Computed values

Compound & Symmetry & Case & Functional & Result \\
\hline
Li$_{2}$NaSb & Fm$\bar{3}$m & on the lattice of Li2NaBi & DFT (LDA) & wavenumber of the lowest-lying optical phonon at the Brillouin zone centre (negative if imaginary) 126.5 cm⁻¹ \\
ScGaAl$_{2}$O$_{6}$ & R3 & +3.6% biaxial strain in the (10-10) plane & DFT (LDA) & average volume per atom 9.8 A^3/atom \\
ScTaB$_{2}$ & Pmn2$_{1}$ & +1.5% biaxial strain in the (010) plane, other dimensions held & DFT-PBEsol & mean NN distance 2.158 Å; minimum first-shell coordination distance d$_{min}$ of Ta 2.388 Å; longest Ta–neighbour distance in the first coordination sphere 2.668 Å \\
Mn$_{2}$CoPtNi$_{4}$ & Pmm2 & - & DFT-PBE & N(E) within ~0.2 eV of E$_{F}$ 1.138 states/eV per atom; spin polarisation near the Fermi level 25.07 %; largest single-site spin moment (m$_{max}$) 3.069 Bohr magnetons \\
w-BN & P63mc & -3% uniaxial strain along [0001] & DFT-r2SCAN & CBM effective mass 0.40 m₀ \\
In$_{4}$AsN$_{3}$ & P$\bar{4}$3m & -0.75% uniaxial strain along [001] & CHGNet 0.3.0 (machine-learned potential) & average volume per atom 19.0 A^3/atom \\
PZT 50/50 & P4mm & -1.2% biaxial strain in the (001) plane & DFT-PBEsol & average volume per atom 13.4 A^3/atom \\
SeS2 & C2 & P1 order with 33% unlike pairs & DFT (LDA) & average volume per atom 21.5 A^3/atom \\
Na5LiF6 & C2/m & -1.5% uniaxial strain along [100] & DFT-PBEsol & CBM effective mass 0.58 m₀ \\
KFeHf2O6 & Amm2 & - & DFT-PBE & crystal density 6.486 g/cm^3; mean NN distance 2.077 Å; cell parameter a 8.166 Å; unit-cell parameter b 5.696 Å; c-axis length 6.032 Å; average Fe-site bond length (11 nearest neighbors) 2.698 Å \\
LaNi$_{2}$Si & R$\bar{3}$m & +2.25% shear strain between [0001] and [11-20] & DFT-r2SCAN & N(E) within ~0.2 eV of E$_{F}$ 0.608 states/eV per atom; Fermi velocity averaged over the Fermi surface 4.586 10⁵ m/s; energy difference ΔE with respect to the unstrained lattice 0.254 meV per atom; shear stress 0.232 GPa \\
SnGe3Si12 & R3m & - & PET-MAD-S 1.6 (machine-learned potential) & formation energy from the elements 0.05 eV/atom \\
KLiTe$_{2}$ & P6$_{3}$/mmc & at 1.5 GPa & PET-OMAD-S (machine-learned potential) & average volume per atom 31.4 A^3/atom \\
Ag6GaSn & Pmm2 & +3% biaxial strain in the (001) plane & PET-MAD-S 1.6 (machine-learned potential) & average volume per atom 18.3 A^3/atom \\
BaSrHfTiO$_{6}$ & F$\bar{4}$3m & - & mBJ & calculated electronic band gap 3.60 eV \\
Lu$_{2}$AuAlSe$_{5}$ & P3m1 & at 2 GPa & rev-vdW-DF2 & cell parameter a 3.922 Å; c-axis length 15.41 Å; crystal density 7.836 g/cm^3; mean NN distance 2.670 Å; minimum first-shell coordination distance d$_{min}$ of Se 2.593 Å; longest Se–neighbour distance in the first coordination sphere 2.955 Å \\